{"compound": "RuFeIrSi", "space_group": "F-43m", "method": "PBEsol+DMFT", "maximum PM-phase persistent d-shell moment [Bohr magnetons]": 2.755, "largest instantaneous d-shell magnetic moment [Bohr magnetons]": 2.917}
{"compound": "Rh7Ni2", "space_group": "P-31m", "system": "Pt on the Ni site (PtNi), 1/6 substitution", "method": "PBEsol+DMFT", "maximum PM-phase persistent d-shell moment [Bohr magnetons]": 0.270, "largest instantaneous d-shell magnetic moment [Bohr magnetons]": 1.316}
{"compound": "Mo3WSe4S4", "space_group": "Cm", "method": "PBEsol+DMFT", "maximum PM-phase persistent d-shell moment [Bohr magnetons]": 0.077, "largest instantaneous d-shell magnetic moment [Bohr magnetons]": 1.740}
{"compound": "AlB2-type chromium diboride", "space_group": "P6/mmm", "system": "Al on the Cr site (AlCr), x_Al = 25%", "method": "PBEsol+DMFT", "maximum PM-phase persistent d-shell moment [Bohr magnetons]": 1.056, "largest instantaneous d-shell magnetic moment [Bohr magnetons]": 2.147}
{"compound": "AlNbO4", "space_group": "C2/c", "system": "neutral H interstitial, 24-atom cell", "method": "PBEsol+DMFT", "maximum PM-phase persistent d-shell moment [Bohr magnetons]": 0.910, "largest instantaneous d-shell magnetic moment [Bohr magnetons]": 1.525}
{"compound": "La2CoRhO6", "space_group": "R-3", "method": "PBEsol+DMFT", "maximum PM-phase persistent d-shell moment [Bohr magnetons]": 3.700, "largest instantaneous d-shell magnetic moment [Bohr magnetons]": 3.740}
{"compound": "Mn5Al", "space_group": "Cmmm", "system": "(100) surface plane, 5.8 Å thick film", "method": "PBEsol+DMFT", "maximum PM-phase persistent d-shell moment [Bohr magnetons]": 3.418, "largest instantaneous d-shell magnetic moment [Bohr magnetons]": 3.606}
{"compound": "barium nickel trioxide (BaNiO3)", "space_group": "P63mc", "system": "Ti on the Ba site (TiBa), 1/6 substitution", "method": "PBEsol+DMFT", "maximum PM-phase persistent d-shell moment [Bohr magnetons]": 0.718, "largest instantaneous d-shell magnetic moment [Bohr magnetons]": 1.283}
{"compound": "Fe4ZnGaC2", "space_group": "P-6m2", "method": "PBEsol+DMFT", "maximum PM-phase persistent d-shell moment [Bohr magnetons]": 0.944, "largest instantaneous d-shell magnetic moment [Bohr magnetons]": 1.895}
{"compound": "TiAu2Cu", "space_group": "P4/mmm", "method": "PBEsol+DMFT", "maximum PM-phase persistent d-shell moment [Bohr magnetons]": 0.466, "largest instantaneous d-shell magnetic moment [Bohr magnetons]": 1.680, "mass enhancement factor": 1.401}
{"compound": "CrB-type manganese monoboride", "system": "Co on the Mn site (CoMn), 1/12 substitution", "method": "PBEsol+DMFT", "maximum PM-phase persistent d-shell moment [Bohr magnetons]": 1.576, "largest instantaneous d-shell magnetic moment [Bohr magnetons]": 2.364}
{"compound": "copper sulphate (CuSO4)", "space_group": "P-42c", "system": "(101) surface plane, 11.8 Å thick film", "method": "PBEsol+DMFT", "maximum PM-phase persistent d-shell moment [Bohr magnetons]": 0.960, "largest instantaneous d-shell magnetic moment [Bohr magnetons]": 0.986}
{"compound": "MnRuFeAl", "space_group": "R3m", "method": "PBEsol+DMFT", "maximum PM-phase persistent d-shell moment [Bohr magnetons]": 2.579, "largest instantaneous d-shell magnetic moment [Bohr magnetons]": 2.972}
{"compound": "ScTiIr", "space_group": "Pnma", "method": "PBEsol+DMFT", "maximum PM-phase persistent d-shell moment [Bohr magnetons]": 0.134, "largest instantaneous d-shell magnetic moment [Bohr magnetons]": 1.607, "mass enhancement factor": 1.076}
{"compound": "Ba2CaFeO6", "space_group": "Fm-3m", "system": "(110) surface plane, 5.8 Å thick film", "method": "PBEsol+DMFT", "maximum PM-phase persistent d-shell moment [Bohr magnetons]": 2.026, "largest instantaneous d-shell magnetic moment [Bohr magnetons]": 2.513}
{"compound": "InCrBF6", "space_group": "P1", "method": "PBEsol+DMFT", "maximum PM-phase persistent d-shell moment [Bohr magnetons]": 3.903, "largest instantaneous d-shell magnetic moment [Bohr magnetons]": 3.932}
{"compound": "Co2Pt5Ni3", "space_group": "C2/m", "system": "(100) surface, 4.1 Å film", "method": "PBEsol+DMFT", "maximum PM-phase persistent d-shell moment [Bohr magnetons]": 1.817, "largest instantaneous d-shell magnetic moment [Bohr magnetons]": 2.005}
{"compound": "L21 Co2FeAl", "system": "Ga on the Co site (GaCo), 1/16 substitution", "method": "PBEsol+DMFT", "maximum PM-phase persistent d-shell moment [Bohr magnetons]": 2.539, "largest instantaneous d-shell magnetic moment [Bohr magnetons]": 2.755}
{"compound": "Ru2CuZn9", "space_group": "P4/mmm", "system": "neutral Zn-on-Cu antisite (ZnCu), supercell size: 48 atoms", "method": "PBEsol+DMFT", "maximum PM-phase persistent d-shell moment [Bohr magnetons]": 0.178, "largest instantaneous d-shell magnetic moment [Bohr magnetons]": 1.313}
{"compound": "ZrCrMo5P4", "space_group": "Amm2", "method": "PBEsol+DMFT", "maximum PM-phase persistent d-shell moment [Bohr magnetons]": 1.677, "largest instantaneous d-shell magnetic moment [Bohr magnetons]": 2.485}
{"compound": "CrTiZrN3", "space_group": "I4mm", "system": "(110) surface plane, 4.3 Å thick film", "method": "PBEsol+DMFT", "maximum PM-phase persistent d-shell moment [Bohr magnetons]": 3.562, "largest instantaneous d-shell magnetic moment [Bohr magnetons]": 3.742}
{"compound": "K2NaCuF6 elpasolite", "system": "Hg on the Cu site (HgCu), 1/4 substitution", "method": "PBEsol+DMFT", "maximum PM-phase persistent d-shell moment [Bohr magnetons]": 1.794, "largest instantaneous d-shell magnetic moment [Bohr magnetons]": 1.842}
{"compound": "half-Heusler TiPtGe", "space_group": "F-43m", "method": "PBEsol+DMFT", "maximum PM-phase persistent d-shell moment [Bohr magnetons]": 0.065, "largest instantaneous d-shell magnetic moment [Bohr magnetons]": 1.557}
{"compound": "Rh2Ni2AsP", "space_group": "P4mm", "method": "PBEsol+DMFT", "maximum PM-phase persistent d-shell moment [Bohr magnetons]": 0.026, "largest instantaneous d-shell magnetic moment [Bohr magnetons]": 1.191, "mass enhancement factor": 1.163}
{"compound": "MnPd3PtZn3", "space_group": "Pmmm", "method": "PBEsol+DMFT", "maximum PM-phase persistent d-shell moment [Bohr magnetons]": 3.979, "largest instantaneous d-shell magnetic moment [Bohr magnetons]": 4.065}
{"compound": "stannite copper zinc tin selenide", "system": "Rh on the Cu site (RhCu), x_Rh = 10%", "method": "PBEsol+DMFT", "maximum PM-phase persistent d-shell moment [Bohr magnetons]": 1.410, "largest instantaneous d-shell magnetic moment [Bohr magnetons]": 1.675}
{"compound": "FePd2Zn", "space_group": "P4/mmm", "method": "PBEsol+DMFT", "maximum PM-phase persistent d-shell moment [Bohr magnetons]": 2.805, "largest instantaneous d-shell magnetic moment [Bohr magnetons]": 2.928}
{"compound": "V2Ga", "system": "(110)-oriented film, around 11 angstroms thick, outermost gallium swapped out for tin", "method": "PBEsol+DMFT", "maximum PM-phase persistent d-shell moment [Bohr magnetons]": 0.789, "largest instantaneous d-shell magnetic moment [Bohr magnetons]": 2.072, "mass enhancement factor": 1.663}
{"compound": "chalcopyrite silver aluminum ditelluride", "system": "Fe on the Ag site (FeAg), 1/8 substitution", "method": "PBEsol+DMFT", "maximum PM-phase persistent d-shell moment [Bohr magnetons]": 2.878, "largest instantaneous d-shell magnetic moment [Bohr magnetons]": 2.924}
{"compound": "Y2FeIr4P3", "space_group": "C222", "system": "Au on the Ir site (AuIr) (site 2 of 3), 1/12 substitution", "method": "PBEsol+DMFT", "maximum PM-phase persistent d-shell moment [Bohr magnetons]": 2.208, "largest instantaneous d-shell magnetic moment [Bohr magnetons]": 2.513}
{"compound": "dilithium oxide (Li2O)", "space_group": "Fm-3m", "system": "Pd on the Li site (PdLi), 1/32 substitution", "method": "PBEsol+DMFT", "maximum PM-phase persistent d-shell moment [Bohr magnetons]": 0.884, "largest instantaneous d-shell magnetic moment [Bohr magnetons]": 0.966}
{"compound": "Cr2Ti3CN4", "space_group": "R3m", "system": "Sn on the Ti site (SnTi) (site 3 of 3), 1/12 substitution", "method": "PBEsol+DMFT", "maximum PM-phase persistent d-shell moment [Bohr magnetons]": 2.615, "largest instantaneous d-shell magnetic moment [Bohr magnetons]": 2.899}